Compound  Symmetry  Case  Theory  Remark  Result
Li2AgAl  F-43m  -  RPBE + Boltzmann transport  the same calculation in r2SCAN missed its lab check  resistivity due to electron-phonon scattering at 295 K 7.41 μΩ·cm; resistivity due to electron-phonon scattering at 373 K 9.66 μΩ·cm; resistivity due to electron-phonon scattering at 673 K 18.1 μΩ·cm
CuAu-I AlGaAs₂  -  Si at an interstitial site, an ordered alloy, in the growth that favours it most, with chemical potentials relative to the elements of 0 eV for Si  r2SCAN with HSE06 band edges  a lower state may be missing; the guest may have taken a host atom's site; an unsure finite-size correction; not checked against measurements  energy of formation for net charge +4 with the electron chemical potential at the VBM 1.88 eV
unsupported monoclinic θ-Al₂O₃(100) film (C2/m, 6 cation layers)  -  indexed on a 11.8 × 2.9 × 5.6 Å cell, 2×1 cell, with 5 H2O taken up on each face per 33 Å² cell  one-shot HSE06 on r2SCAN+rVV10 orbitals and geometries  not checked against measurements; some molecules are loosely bound and turn easily; sensitive to the arrangement of H; the k-mesh can miss a band edge  E_vac − E_CBM(bulk) at the surface with the higher vacuum level -0.95 eV; electron affinity E_vac − E_C (bulk E_C, lower of the two faces' vacuum levels) -0.98 eV
pristine Rh(111)  -  reacted AlMe2(OiPr) (split into C4H10AlO (on Rh) and CH3 (on Rh)), coverage 1.01 per nm²  r2SCAN on r2SCAN+rVV10 geometries  other products may be lower  work function of the adsorbate-covered surface 4.17 eV
pseudomorphic V/Ta(110)  -  -  r2SCAN+rVV10  this method missed its lab check on wetting  formation energy per atom of monolayer 1 relative to the unstrained bulk metal (negative = wetting) -0.05 eV; per-atom energy of added monolayer 2 with the unstrained bulk metal as zero 0.05 eV; per-atom energy of added monolayer 3 with the unstrained bulk metal as zero 0.12 eV; Δγ for the first monolayer, bulk-metal reference -0.11 J/m²; first-layer binding energy per atom with respect to isolated gas-phase atoms (positive if bound) 4.96 eV; energy per film atom to move the first monolayer from on top of the substrate to just below its top layer 0.18 eV
a-InGaZnO (In:Ga:Zn = 1:3:2)  -  O atom (neighbours Ga at 1.83 Å (which has 4 O), Zn at 1.97 Å (4 O), In at 2.16 Å (4 O); 4.45 Å from the defect) at an O vacancy holding one H (charge 0; as H on metal; the missing O was bonded to 1 In, 1 Ga and 2 Zn; nearest metals Ga at 1.6 Å, Zn at 1.9 Å, In at 2.6 Å, Zn at 2.6 Å and Zn at 3.6 Å)  HSE06 on r2SCAN geometries  not checked against measurements; a learned potential made the glass; it may ionize in a larger cell; this form is never the stable one in HSE06  one-third of the trace of the ¹⁷O hyperfine tensor -84.0 MHz; ¹⁷O hyperfine principal value (smallest in magnitude) -73.0 MHz; principal ¹⁷O HFCC (middle in magnitude) -73.0 MHz; principal value of A(¹⁷O) with the largest magnitude -106 MHz
SiHF₃(a) → SiF₃(a) + H(a) on the Si-terminated (112) face of the tetragonal polymorph of WSi₂  -  -  optB88-vdW//rev-vdW-DF2  the same calculation in rev-vdW-DF2 missed its lab check  reaction barrier measured from the adsorbed reactant 0.64 eV; apparent activation energy relative to the gas-phase reactant 0.35 eV
bare Ru(0001) versus amorphous SiO2 with 4.1 OH per nm²  -  initial uptake of tris(dimethylamino)silane after the inhibitor (dimethylamino)trimethylsilane (100 Pa; a full layer wherever it stays), precursor at 10 Pa  transition-state theory on optB88-vdW//r2SCAN+rVV10 (no better than guessing on published processes)  r2SCAN+rVV10 missed its lab check on sticking probabilities; first steps on ideal surfaces, not a film's selectivity; one patch of a glass that a learned potential made; the slab has a lower form; this approach missed its lab check on selectivity; uptake on Ru(0001) is rough; uptake on SiO2 is rough  orders of magnitude by which uptake on Ru(0001) is faster than on SiO₂ at 150 °C 19.3; orders of magnitude by which uptake on Ru(0001) is faster than on SiO₂ at 250 °C 15.8